First-principles data

When Ti5AgZn6 (Immm, No. 71) is calculated with DFT (r2SCAN), the ħω_p is 2.81 eV, the root-mean-square Fermi velocity is 2.95 ×10⁵ m/s, the λ × ρ0 is 19.9 ×10⁻¹⁶ Ω m², the minimum plasma frequency is 1.61 eV, the largest principal plasma frequency is 3.96 eV and the ρλ product along the best axis is 10.5 ×10⁻¹⁶ Ω m².

We ran DFT (r2SCAN) on W4Ir5Ga (P4/mmm) and found that its ħω_p is 6.19 eV, its root-mean-square Fermi velocity is 7.76 ×10⁵ m/s, its λ × ρ0 is 10.5 ×10⁻¹⁶ Ω m², its minimum plasma frequency is 4.74 eV, its largest principal plasma frequency is 6.80 eV and its ρλ product along the best axis is 8.66 ×10⁻¹⁶ Ω m².

When Y2ScGe2 (Immm) is calculated with DFT (r2SCAN), the ħω_p is 2.18 eV, the root-mean-square Fermi velocity is 3.19 ×10⁵ m/s, the λ × ρ0 is 39.9 ×10⁻¹⁶ Ω m², the minimum plasma frequency is 1.16 eV, the largest principal plasma frequency is 3.24 eV and the ρλ product along the best axis is 22.2 ×10⁻¹⁶ Ω m².

When CaIr2Al4 (Pnma) is calculated with DFT (r2SCAN), the ħω_p is 3.52 eV, the root-mean-square Fermi velocity is 4.19 ×10⁵ m/s, the λ × ρ0 is 17.8 ×10⁻¹⁶ Ω m², the minimum plasma frequency is 2.81 eV, the largest principal plasma frequency is 4.37 eV and the ρλ product along the best axis is 12.0 ×10⁻¹⁶ Ω m².

We ran DFT (r2SCAN) on Zr6RuSb2 (P-62m, No. 189) and found that its ħω_p is 2.90 eV, its root-mean-square Fermi velocity is 2.68 ×10⁵ m/s, its λ × ρ0 is 17.6 ×10⁻¹⁶ Ω m², its minimum plasma frequency is 1.93 eV, its largest principal plasma frequency is 4.21 eV and its ρλ product along the best axis is 9.20 ×10⁻¹⁶ Ω m².

When La4PtPSe2 (P2/m, No. 10) is calculated with r²SCAN+rVV10, the ħω_p is 2.33 eV, the root-mean-square Fermi velocity is 2.87 ×10⁵ m/s, the λ × ρ0 is 27.4 ×10⁻¹⁶ Ω m², the minimum plasma frequency is 1.80 eV, the largest principal plasma frequency is 2.85 eV and the ρλ product along the best axis is 18.8 ×10⁻¹⁶ Ω m².

When Sc3ZrCo2 (Pmc21) is calculated with DFT (r2SCAN), the ħω_p is 2.22 eV, the root-mean-square Fermi velocity is 1.96 ×10⁵ m/s, the λ × ρ0 is 21.2 ×10⁻¹⁶ Ω m², the minimum plasma frequency is 1.75 eV, the largest principal plasma frequency is 2.92 eV and the ρλ product along the best axis is 12.0 ×10⁻¹⁶ Ω m².

When Ba5YTe6 (C2/m, No. 12) is calculated with r²SCAN+rVV10, the ħω_p is 2.17 eV, the root-mean-square Fermi velocity is 5.27 ×10⁵ m/s, the λ × ρ0 is 56.6 ×10⁻¹⁶ Ω m², the minimum plasma frequency is 1.99 eV, the largest principal plasma frequency is 2.44 eV and the ρλ product along the best axis is 45.7 ×10⁻¹⁶ Ω m².